Calculated properties

r2SCAN+rVV10 predicts that a C atom (bonded to 3 H and C; one of 2 alike) of intact adsorbed acetylacetone (enol) on bare bixbyite In2O3(111) (coverage 0.56 per nm²) (remark: at best metastable, as a reacted form is lower) has a bond length C-H of 1.09 Å, a bond length C-C of 1.51 Å and a height above the adsorbate-free surface's top heavy atom of 2.3 Å. r²SCAN predicts that the fluorine–hydrogen complex (F_O–H_i) in hexagonal GeO2 (in the q = 0 charge state) has a Bader charge of O (one atom 3.3 Å from the defect's centre) of -1.26 e, a Bader charge of O (mean over 2 atoms 3.4 Å from the defect's centre) of -1.25 e, a Bader charge of Ge (one atom 3.4 Å from the defect's centre) of 2.52 e, a Bader charge of O (one atom 3.6 Å from the defect's centre) of -1.25 e, a Bader charge of Ge (one atom 3.9 Å from the defect's centre) of 2.50 e and a Bader charge of O (one atom 3.9 Å from the defect's centre) of -1.26 e.